Calculated properties

Q: What does DFT-PBEsol give for a random distribution of aluminum vacancies in RuAl (Pm3̄m, no. 221) (starting from ferromagnetic order, with defects on 24% of aluminum positions, or 11.8 out of 100 sites in the crystal) (remark: relaxed without spin)?
A: The root-mean-square displacement of the atoms from their lattice sites is 0.27 Å and the largest principal strain against the perfect crystal at equal volume (in any cell, uncertain by up to 2 points) is 0.8 %.

Task: estimate the DFT-PBEsol result for randomly distributed substitutional Ta on Ti sites in TiN (Fm3̄m, no. 225) (defect-to-lattice-site ratio 2.9:100, corresponding to 6% of the titanium positions).
Answer: root-mean-square displacement of the atoms from their lattice sites 0.02 Å and largest principal strain against the perfect crystal at equal volume (in any cell, uncertain by up to 2 points) 0.1 %